At the r²SCAN level, hexagonal CeRhSn [#189] shows a worst-axis ρ0λ of 47.5 ×10⁻¹⁶ Ω m².